crystal	space group	theory	elastic shear modulus [GPa]	E-modulus [GPa]
AsO8Tl2V	I-4	r2SCAN+rVV10	37	101
GaInO6Te	P321	r2SCAN meta-GGA	90	234
Mo13N18	P-62m	r2SCAN meta-GGA	217	532
TiGeAs	P4/nmm	r2SCAN meta-GGA	85	208